Compound; System; Theory; N↑ − N↓ in the atom's Voronoi cell [electrons]
cubic GaP; vacancy–vacancy complex (V_Ga–V_P), charge +1, spin 1/2, about Cs symmetry, nucleus: Ga with 4 P at 2.34 to 2.38 Å, 2.35 Å from the atom with the most spin, mean of 2 alike; PBEsol on HSE06 geometries; 0.016